CdNa6Cl8 in Fm-3m, temperature: 150, grain: 20; DFT (r2SCAN); κ_ph ∥ c (150 K, BTE, r2SCAN) 3.01 W m-1 K-1
BaSiO3 in P212121, temperature: 150; DFT (r2SCAN); κ_ph ∥ c (150 K, BTE, r2SCAN) 1.10 W m-1 K-1